{"compound": "BeW2S7", "space_group": "C2", "system": "(001) surface", "method": "r2SCAN+rVV10", "ionisation energy [eV]": 6.70}